Calculations on ferroelectric orthorhombic HfO2 (+2.4% biaxial strain in the (010) plane) with DFT-LDA yield a calculated VBM–CBM gap of 4.2 eV. Experiment gives unstrained HfO2 (phase not stated) a band gap of 5.6 eV.
Calculations on hexagonal diamond Si (+0.8% uniaxial strain along [0001]) with GFN1-xTB (tight binding) yield a harmonic mean of the directional hole effective masses of 0.381 m_e, an E(ε) − E(0) of 0.668 meV/atom and a uniaxial stress σ (positive in tension) of 1.210 GPa. When unstrained Si (Fd-3m) is measured, the hole mass is 0.537 m_e.